Calculated properties

| formula | symmetry | system | theory | remark | result |
|---|---|---|---|---|---|
| hexagonal La2O3 | P-3m1 | C on O's site, on the 1a site with 6 La + 6 O neighbours at a mean 2.94 Å | r²SCAN | the spin is unsure | local magnetic moment on the C atom in charge state +2, within its PAW sphere 0.64 Bohr magnetons; local magnetic moment on the C atom in charge state 0, within its PAW sphere 0.75 Bohr magnetons; local magnetic moment on the C atom in charge state -1, within its PAW sphere 0.36 Bohr magnetons |
| monoclinic gallium sesquioxide | - | C incorporated on the O sublattice, on the 4i site with 3 Ga neighbours at a mean 1.87 Å | r²SCAN | - | local magnetic moment on the C atom in charge state +3, within its PAW sphere 0.22 Bohr magnetons; local magnetic moment on the C atom in charge state +1, within its PAW sphere 0.34 Bohr magnetons; local magnetic moment on the C atom in charge state -1, within its PAW sphere 0.43 Bohr magnetons |
| HfO2 | Pca21 | C on O's site, on the 4a site with 4 Hf + 3 O neighbours at a mean 2.33 Å | r²SCAN | this charge state isn't settled | local magnetic moment on the C atom in charge state +3, within its PAW sphere 0.36 Bohr magnetons; local magnetic moment on the C atom in charge state +1, within its PAW sphere 0.36 Bohr magnetons; local magnetic moment on the C atom in charge state -1, within its PAW sphere 0.36 Bohr magnetons |
| monoclinic zirconium(IV) oxide | #14 | C incorporated on the O sublattice, on the 4e site with 3 Zr + 1 O neighbours at a mean 2.21 Å | r²SCAN | this charge state isn't settled | local magnetic moment on the C atom in charge state +3, within its PAW sphere 0.30 Bohr magnetons; local magnetic moment on the C atom in charge state +1, within its PAW sphere 0.36 Bohr magnetons; local magnetic moment on the C atom in charge state -1, within its PAW sphere 0.34 Bohr magnetons |